compound	symmetry	case	functional	remark	result
Pd2Al3	No. 164	freestanding 0.84-nm-thick (11-20)-oriented thin film, 4-layer slab at 300 K, current in the [0001] direction	r2SCAN	not checked against measurements	ballistic-limit G/W (chemical potential shift Δμ = -0.2 eV) 6.85 G₀/nm; ballistic-limit G/W (chemical potential shift Δμ = -0.1 eV) 6.57 G₀/nm; ballistic-limit G/W (chemical potential shift Δμ = +0.1 eV) 6.50 G₀/nm; ballistic-limit G/W (chemical potential shift Δμ = +0.2 eV) 6.19 G₀/nm
MoP	P-6m2	free-standing 3.02 nm thick (0001) film, 19 atomic layers, both faces Mo-terminated, with 5.5 O atoms/nm² adsorbed in an ordered layer on the top face, 300 K, current along [11-20]	RPBE on rescaled r2SCAN geometries	not checked against measurements	G_ball/W 21.3 G₀/nm; Sharvin conductance per unit area 0.543 ×10¹⁵ S/m²; area-normalized ballistic conductance relative to bulk 0.899; conductivity relative to bulk at the same constant relaxation time 0.625; ballistic conductance normalized to the clean-film value in the same crystallographic direction 0.914
PtAl	No. 198	freestanding 3.9-nm-thick (100)-oriented thin film, 32 atomic layers, both surfaces Al/Pt-terminated and cut 0.92 Å above the next Al/Pt plane, T = 300 K, transport along the higher-conductivity in-plane <100> direction	RPBE on rescaled r2SCAN geometries	not checked against measurements	ballistic-limit G/W (chemical potential shift Δμ = -0.2 eV) 16.1 G₀/nm; ballistic-limit G/W (chemical potential shift Δμ = -0.1 eV) 12.3 G₀/nm; ballistic-limit G/W (chemical potential shift Δμ = +0.1 eV) 9.10 G₀/nm; ballistic-limit G/W (chemical potential shift Δμ = +0.2 eV) 9.82 G₀/nm
Pt2Si	I4/mmm	free-standing 3.08 nm thick (001) film, 21 atomic layers, both faces Si-terminated, 300 K, current along [010]	RPBE on rescaled r2SCAN geometries	not checked against measurements	ballistic-limit G/W (chemical potential shift Δμ = -0.2 eV) 15.7 G₀/nm; ballistic-limit G/W (chemical potential shift Δμ = -0.1 eV) 14.9 G₀/nm; ballistic-limit G/W (chemical potential shift Δμ = +0.1 eV) 14.5 G₀/nm; ballistic-limit G/W (chemical potential shift Δμ = +0.2 eV) 14.4 G₀/nm